{"compound": "CaMgCo2Al8", "space_group": "Cmmm", "method": "PBE", "d_max from Co to its first coordination shell [Å]": 2.541}
{"compound": "dicobalt germanide", "space_group": "Pnma, No. 62", "system": "biaxial ε_∥ = -2%, (010) plane", "method": "PBEsol", "d_max from Co to its first coordination shell [Å]": 2.742, "strain along the (010) plane normal [%]": 1.943}
{"compound": "CoNiSi2", "space_group": "Pmm2", "system": "-0.5% uniaxial strain along [001]", "method": "PBEsol", "d_max from Co to its first coordination shell [Å]": 2.870, "mean ε_trans [%]": 0.148}
{"compound": "CoFe", "space_group": "Imma, No. 74", "system": "biaxial ε_∥ = +0.8%, (001) plane", "method": "PBEsol", "d_max from Co to its first coordination shell [Å]": 2.813, "strain along the (001) plane normal [%]": -0.518}
{"compound": "TiCoCu2", "space_group": "Pmmm", "system": "+1.5% uniaxial strain along [100]", "method": "PBE", "d_max from Co to its first coordination shell [Å]": 2.632, "mean ε_trans [%]": -0.470}
{"compound": "VCoSi", "space_group": "Pnma, No. 62", "system": "biaxial ε_∥ = -2%, (100) plane", "method": "PBE", "d_max from Co to its first coordination shell [Å]": 2.300, "strain along the (100) plane normal [%]": 1.780}
{"compound": "MnCoPt2", "space_group": "Pmmm, No. 47", "system": "under uniaxial strain of -3.6% in the [100] direction", "method": "PBEsol", "d_max from Co to its first coordination shell [Å]": 2.694, "mean ε_trans [%]": 0.874}
{"compound": "Co2PtNi", "space_group": "C2/m, No. 12", "system": "biaxial ε_∥ = +3.6%, (001) plane", "method": "PBEsol", "d_max from Co to its first coordination shell [Å]": 2.686, "strain along the (001) plane normal [%]": -3.629}
{"compound": "FeCoPtNi", "space_group": "Pmmm, No. 47", "system": "under uniaxial strain of +0.8% in the [001] direction", "method": "PBEsol", "d_max from Co to its first coordination shell [Å]": 2.584}
{"compound": "FeCo2NiB4", "space_group": "Pm, No. 6", "system": "under uniaxial strain of +1% in the [010] direction", "method": "PBEsol", "d_max from Co to its first coordination shell [Å]": 2.150, "mean ε_trans [%]": -0.333}
{"compound": "FeCoB", "space_group": "Ima2, No. 46", "system": "biaxial ε_∥ = +0.75%, (001) plane", "method": "LDA", "d_max from Co to its first coordination shell [Å]": 2.633, "strain along the (001) plane normal [%]": -0.650}
{"compound": "CdCoCl4", "space_group": "C2/m, No. 12", "system": "biaxial ε_∥ = +1.2%, (100) plane", "method": "rev-vdW-DF2", "d_max from Co to its first coordination shell [Å]": 2.467, "strain along the (100) plane normal [%]": -1.019}
{"compound": "RuCo5", "space_group": "P2/m, No. 10", "system": "under uniaxial strain of -0.5% in the [010] direction", "method": "PBE", "d_max from Co to its first coordination shell [Å]": 2.574, "mean ε_trans [%]": 0.149}
{"compound": "RuCo2Cu", "space_group": "Imm2, No. 44", "system": "under uniaxial strain of -1.5% in the [010] direction", "method": "PBEsol", "d_max from Co to its first coordination shell [Å]": 2.556, "mean ε_trans [%]": 0.370}
{"compound": "CoNiGeSi", "space_group": "Pmm2, No. 25", "system": "under uniaxial strain of +1.6% in the [001] direction", "method": "PBEsol", "d_max from Co to its first coordination shell [Å]": 2.951, "mean ε_trans [%]": -0.507}
{"compound": "Fe6Co5Ni", "space_group": "Cmmm, No. 65", "system": "biaxial ε_∥ = -1%, (001) plane", "method": "r2SCAN", "d_max from Co to its first coordination shell [Å]": 2.460, "strain along the (001) plane normal [%]": 1.222}
{"compound": "CoNiCu2", "space_group": "Pmm2", "system": "+1% uniaxial strain along [001]", "method": "PBE", "d_max from Co to its first coordination shell [Å]": 2.563, "mean ε_trans [%]": -0.293}
{"compound": "Li2CoCl4", "space_group": "Cmmm, No. 65", "system": "biaxial ε_∥ = -1.5%, (001) plane", "method": "PBE", "d_max from Co to its first coordination shell [Å]": 2.457, "strain along the (001) plane normal [%]": 0.683}
{"compound": "MnFeCo2Ni4", "space_group": "Pmm2, No. 25", "system": "under uniaxial strain of -1% in the [100] direction", "method": "PBE", "d_max from Co to its first coordination shell [Å]": 2.547, "mean ε_trans [%]": 0.351}
{"compound": "Co2Al5", "space_group": "C2/m, No. 12", "system": "biaxial ε_∥ = +1.6%, (100) plane", "method": "LDA", "d_max from Co to its first coordination shell [Å]": 2.713, "strain along the (100) plane normal [%]": -1.430}
{"compound": "Co2Pt3Ni", "space_group": "C2/m", "system": "-0.5% biaxial strain in the (001) plane", "method": "PBEsol", "d_max from Co to its first coordination shell [Å]": 2.731, "strain along the (001) plane normal [%]": 0.508}
{"compound": "Co3NiSi8", "space_group": "Cmmm, No. 65", "method": "PBE", "d_max from Co to its first coordination shell [Å]": 2.329}
{"compound": "SrCo2O3", "space_group": "Cmmm", "method": "PBE", "d_max from Co to its first coordination shell [Å]": 1.921}
{"compound": "Fe7Co", "space_group": "P2/m, No. 10", "system": "under uniaxial strain of -1% in the [010] direction", "method": "PBEsol", "d_max from Co to its first coordination shell [Å]": 2.425, "mean ε_trans [%]": 0.297}
{"compound": "MnCoPdNi", "space_group": "Pmmm, No. 47", "system": "biaxial ε_∥ = -1%, (001) plane", "method": "PBEsol", "d_max from Co to its first coordination shell [Å]": 2.578, "strain along the (001) plane normal [%]": 0.941}
{"compound": "Fe3CoPd4Ni4", "space_group": "Pmm2, No. 25", "system": "biaxial ε_∥ = +1.6%, (001) plane", "method": "PBEsol", "d_max from Co to its first coordination shell [Å]": 2.606, "strain along the (001) plane normal [%]": -1.789}